DFT results

We ran PBEsol (partly with r²SCAN force constants) + T-matrix on Ta<sub>Si</sub> in diamond cubic elemental silicon (defect charge -1, spin magnetic moment 2 μ<sub>B</sub>) (remark: not checked against measurements; leaves out scattering by the defect's spin or reorientation; from a small supercell, whose images affect the defect strongly) and found that its resonant phonon-scattering frequency is 1.7 THz.